compound  space group  functional  lowest optical phonon at the zone centre (negative if imaginary) [cm⁻¹]
Pt8Ga  I4/mmm  PBEsol  84.56
SrCoRuGe2  I-4m2  PBEsol  131.8
Ba₃Ga₂Pd₂  Immm, no. 71  PBEsol  45.70
YNiZn3  P21/m  r2SCAN  59.76
AgAlAu₄Mg₂  R3̄m, no. 166  PBEsol  46.05
AlV₃W₂  P4/mmm, no. 123  PET-OMat-S (machine-learned potential)  97.59
GaGeSe  R3̄m, no. 166  PET-OMat-S+D3(BJ) (machine-learned potential)  43.39
Mo₃Nb₂Ta  P4/mmm, no. 123  PBEsol  77.04